First-principles data

Q: What does DFT (PBE) give for orthorhombic MoTiP$_{2}$ (space group Imm2) (remark: doubtful)?
A: The density of states N(E) averaged over approximately E$_{F}$ ± 0.2 eV is 0.210 states/eV per atom.

Q: What does DFT (r2SCAN) give for the (100) surface of tetragonal AgLaOS (space group P4/nmm) (slab thickness = 4.1 Å)?
A: The IP is 4.92 eV.